oxygen vacancy (V_O) in the vicinity of the Al2O3/GaN(0001) interface, 1.1 Å deep in a-Al2O3 on N-face GaN (000-1), interface 2 | TASK (remark: one site in one model; a nearby site is lower; a lower state of another sort isn't counted; a lower structure may be missing; the same calculation in HSE06 missed its lab check) | transition level above valence band of GaN (+2/+1): 0.59 eV
C on N's site near the interface of pseudomorphic Al0.25Ga0.75N on GaN(0001), 3.6 Å into the Al0.25Ga0.75N from interface 1, the Ga face, (0001), of GaN against Al0.25Ga0.75N | r2SCAN meta-GGA (remark: one site in one model; the same calculation in HSE06 missed its lab check) | transition level above valence band of GaN (0/-1): 0.46 eV
gallium dangling bond bonded to three N with Si substituted for the gallium atom, near the interface of Si3N4 on the polar faces of GaN, Ga-face GaN(0001)/Si3N4, interface no. 1, 0.6 Å on the GaN side | HSE06 hybrid DFT (remark: one site in one model; this method missed its lab check) | transition level above valence band of GaN (+2/+1): 1.67 eV | transition level above valence band of GaN (+1/0): 2.28 eV
interstitial H near the Al2SiO5/GaN(0001) interface, interface 1: Ga-face GaN(0001)/Al2SiO5, 1.8 Å into GaN, coordination: 1 N (q = +1), 1 Ga (q = -1) | HISS (remark: one site in one model; a metastable level in HSE06; the H stays a proton, with its electrons on the stack's own atoms; the same calculation in HSE06 missed its lab check) | transition level above valence band of GaN (+1/0): 3.88 eV
O vacancy plus H close to the interface between HfO2 and the (0001) face of GaN, 0.8 Å deep in a-HfO2 on Ga-face GaN (0001), interface 1 | HISS (remark: one site in one model; one charge is only metastable; the glass itself may hold the carrier; includes a wider rearrangement of the stack; the same calculation in HSE06 missed its lab check) | transition level above valence band of GaN (+1/-1): 4.17 eV
V_Ga close to the coherent Al0.5Ga0.5N/GaN(0001) heterointerface, Al0.5Ga0.5N strained to GaN, 1.0 Å into the GaN from interface 1 (Ga-face (0001) GaN against Al0.5Ga0.5N), site bonded to 4 N | HISS (remark: one site in one model; a metastable level in HSE06; a broken-symmetry spin state; the same calculation in HSE06 missed its lab check) | transition level above valence band of GaN (+1/0): 1.25 eV
near-interface Ga dangling bond (three N neighbours) with an extra S, SiO2 on polar-face GaN, Ga-face GaN(0001)/SiO2, interface no. 1, 0.7 Å on the GaN side | HISS (remark: one site in one model; a metastable level in HSE06; a lower structure may be missing; the passivant also bonds to other atoms; includes a wider rearrangement of the stack; its depth differs with its charge; the same calculation in HSE06 missed its lab check) | transition level above valence band of GaN (+3/+2): 0.06 eV